| Crystal | Symmetry | System | Functional | ΔEf [eV/atom] |
|---|---|---|---|---|
| triclinic SiB2P2 | P1 | no spin | r2SCAN | -0.28 |